First-principles data

1. wurtzite AlN (space group P63mc), Ge on Al's site next to interstitial H, charge -1, spin 1/2, about Cs symmetry, nucleus: Al with 4 N at 1.84 to 1.91 Å, 3.3 Å from the atom with the most spin, mean of 2 alike: r²SCAN on HSE06 geometries (remark: this charge is never the stable one) quadrupole coupling eQVzz/h of ²⁷Al -4.83 MHz, net spin on the atom (in its Voronoi cell) 0.003 electrons